Compound, Space group, Theory, Remark, Formation energy [eV/atom]
ordered Al0.5Ga0.5Sb, C222, LDA, doubtful: it includes the strain energy of another functional's geometry, 0.0